HSE06 predicts that Sc4NS3 in Cmmm has a ΔH_f of -1.99 eV/atom.